Within HSE06, a V$_2$NAs(11$\bar{2}$0) slab (P6$_3$/mmc, No. 194) (t$_{film}$ = 4.6 Å) is found to have an electronic density of states near the Fermi level (within about 0.2 eV) of 0.267 states/eV per atom.
Within PBEsol, Bi$_{\mathrm{S}}$ in LiSbS (P2$_1$/m, No. 11) (on 1 of 8 sublattice sites) is found to have a ΔE$_{sub}$ of 2.94 eV.
Within TM, a PdNiSb(110) slab (F$\bar{4}$3m, No. 216) (t$_{film}$ = 6.2 Å) is found to have an electronic density of states near the Fermi level (within about 0.2 eV) of 0.817 states/eV per atom.
Na$_2$LiPSe$_4$ (I$\bar{4}$, No. 82) was studied in HSE06, where its calculated band gap equals 2.42 eV.
K$_2$TlAgH$_4$ (Imm2, No. 44) was studied in HSE06, where its absorption edge at α = 10 μm⁻¹ equals 2.959 eV, its reflectance at 589 nm equals 19.33 %, its index of refraction at 589 nm equals 2.569, its Im(ñ) at 589 nm equals 0.000, its index of refraction at 193 nm equals 1.176 and its Im(ñ) at 193 nm equals 1.070.
Within r2SCAN, Ga$_{\mathrm{Al}}$ (site 1 of 3) in TiAl$_5$ (C2/m, No. 12) (on 1 of 30 sublattice sites) is found to have an electronic density of states near the Fermi level (within about 0.4 eV) of 0.584 states/eV per atom.
Within r2SCAN, the (110) surface of Pt5Cu4 (I4/mmm) (11.4 Å film) is found to have an E$_{vac}$ − E$_F$ of 5.42 eV.
A (110) film of MgSc$_2$Ir (film thickness ~9 Å, plane indexed on the ordered lattice) was studied in HSE06, where its calculated band gap equals 0.00 eV.
Ca$_3$Au$_4$ (R$\bar{3}$, No. 148) was studied in HSE06, where its electronic density of states near the Fermi level (within about 0.4 eV) equals 0.354 states/eV per atom.
A neutral Pd-on-Nb antisite in TiNbPdZn (P4mm) (32-atom cell, from the pure elements) was studied in HSE06 (remark: doubtful: it includes the strain energy of another functional's geometry), where its E$_f$ equals -0.60 eV.
a ScRhAs(001) slab (Pnma, No. 62) (t$_{film}$ = 15.0 Å) was studied in PBEsol, where its electronic density of states near the Fermi level (within about 0.2 eV) equals 0.763 states/eV per atom.
Within HISS, an YZr$_2$Ga(001) slab (Cmcm, No. 63) (t$_{film}$ = 8.3 Å) is found to have an E$_{vac}$ − E$_F$ of 3.37 eV.
W$_{\mathrm{Ag}}$ (site 2 of 2) in Ag$_3$AsS$_4$ (Pmn2$_1$, No. 31) (on 1 of 12 sublattice sites) was studied in PBEsol, where its ΔE$_{sub}$ equals -0.69 eV.
A neutral N-on-Al antisite (site 2 of 3) in Al6N5P (P31m) (36-atom cell) was studied in TASK (remark: doubtful), where its calculated maximum bandgap in the neighbourhood of the Fermi energy equals 2.328 eV.
A sheet of NbSe$_2$IBr (P$\bar{1}$, No. 2) (1L) was studied in rVV10, where its m$_e$* equals 0.88 m0.
Within r2SCAN, Ag substituting for Rh in VRh3 (Pm-3m) (1 in 24) is found to have a lattice constant a of 3.783 Å, an average bond length at the dopant site (12 nearest neighbors) of 2.721 Å and a relative change in volume per atom of 0.740 %.